Crystal & Symmetry & System & Method & Remark & E_vac − EF [eV] \\
\hline
tetragonal Ba-Ga-Al compound BaGaAl(100) surface & P4/nmm, no. 129 & 6.7 Å film & N12-SX & doubtful & 2.71 \\
rhombohedral Ti-Mo-Al compound Ti3Mo3Al2(10-10) surface & R32, no. 155 & 4.1 Å film & r²SCAN+SOC & - & 3.89 \\
monoclinic ZrVTe4 (zirconium vanadium telluride) & P2/m, no. 10 & two-dimensional structure, 1 layer & r²SCAN+D3(BJ) & - & 5.20 \\
tetragonal Ta-V-W compound Ta2VW3(110) surface & P4/mmm, no. 123 & 8.9 Å film & r²SCAN+SOC & - & 4.85 \\
C40 TaGe2(11-20) surface & - & 4.1 Å film & PBEsol & - & 4.54 \\
orthorhombic Sr2Cu3O5 (strontium copper oxide) & Cmmm, no. 65 & (100) face, 5.8 Å film & HISS & - & 4.18 \\
tetragonal Hf-Pd-Cu compound Hf2PdCu2(101) surface & P4/mbm, no. 127 & 12.3 Å film & vdW-DF3-opt2 & - & 4.05 \\
monoclinic InAg2Se2S(010) surface & Cc, no. 9 & 18.7 Å film & SCAN+rVV10 & - & 5.96 \\